Computed values

A (110) film of ScSe (about 12 Å thick) was studied in DFT (PBE), where its density of electronic states g(E) within roughly 0.2 eV on either side of the Fermi level equals 0.584 states/eV per atom.

a cubic TaC(001) slab (9.0 Å thin film) was studied in DFT (PBE), where its density of electronic states g(E) within roughly 0.2 eV on either side of the Fermi level equals 0.324 states/eV per atom.

a β-PbLi(110) slab (Pm-3m) (12.4 Å thin film) was studied in PBE+D3 (remark: doubtful: the k-mesh, or the interpolation on it, may be too coarse), where its density of electronic states g(E) within roughly 0.2 eV on either side of the Fermi level equals 0.277 states/eV per atom.

Within revPBE, a hexagonal close-packed Zr(0001) slab (12.9 Å thin film) is found to have a density of electronic states g(E) within roughly 0.2 eV on either side of the Fermi level of 1.298 states/eV per atom.